crystal, symmetry, system, theory, remark, result
YFeF6, Fm-3m, -, LDA+U, -, calculated energy gap 3.41 eV
C15 TiCr2, -, "Fe atom occupying a Ti lattice site (Fe_Ti), 1/8 substitution", GGA-PBEsol, -, electronic density of states near the Fermi level (within about 0.4 eV) 0.804 states/eV per atom; spin polarisation near the Fermi level 13.00 %; total magnetic moment per cell 2.867 μB; largest atomic spin magnetic moment 2.214 μB
PbCd2ZnSe4, Cm, "(010) facet, slab thickness = 10.6 Å", HSEsol, doubtful: it includes the strain energy of another functional's geometry, γ_surf 0.20 J m-2
Au6Si, P4/mmm, "neutral N at an interstitial site (N_i), simulation box of 28 atoms", r2SCAN meta-GGA, -, greatest distance moved by any host atom 0.532 Å